First-principles data

a single Ag adatom on a free monolayer of MoS2, with one top S in 16 missing, unreacted with the surface by DFT-PBEsol (remark: the same calculation in r2SCAN+rVV10 missed its lab check) -> adsorption energy relative to the isolated gas-phase atom (positive = exothermic) 2.57 eV
clean tungsten (110) surface, reaction MoO2(acac)2 → MoO2(acac)* + acac* (MoO2(acac)2 = bis(acetylacetonato)dioxomolybdenum), 1.48 nm² supercell by rev-vdW-DF2//r²SCAN+rVV10 (remark: r2SCAN+rVV10 missed its lab check on barriers; a higher saddle may lie on the way; other bonds change too; the adsorbed molecule has a nearly broken bond) -> activation barrier from the adsorbed state 0.56 eV
amorphous Al2O3 film surface with an areal OH density of 7.2/nm², reaction O-[C3H9Si]* + Hf(NMe2)4 → O-Hf(NMe2)3* + [C3H9Si]NMe2 (Hf(NMe2)4 = tetrakis(dimethylamido)hafnium) at a full inhibitor layer of (dimethylamino)trimethylsilane (bound by SiMe3(NMe2) + H* → SiC3H9* + C2H7N; 2.7 per nm²), less one molecule per cell,, surface cell area 1.11 nm², p = 10 Pa by transition-state theory on HSE06-D3(BJ)//r²SCAN+rVV10 (remark: not checked against measurements; one patch of a glass that a learned potential made; the slab has a lower form; with estimated vibrations) -> log10(r_net / s⁻¹) per site at 150 °C, competing reactions neglected -9.7, log10(r_net / s⁻¹) per site at 250 °C, competing reactions neglected -9.1, log10(r_net / s⁻¹) per site at 350 °C, competing reactions neglected -8.7
reaction 5/2 TiAl(s) + TiF4(g) → 7/6 Ti3Al(s) + 4/3 AlF3(s) by rev-vdW-DF2 (remark: this method missed its lab check, putting depositions too far uphill) -> electronic energy change of the reaction, ΔE -2.31 eV, free energy change of the reaction at 200 °C, 1 bar of each gas -1.17 eV, free energy change of the reaction at 300 °C, 1 bar of each gas -0.95 eV, free energy change of the reaction at 400 °C, 1 bar of each gas -0.74 eV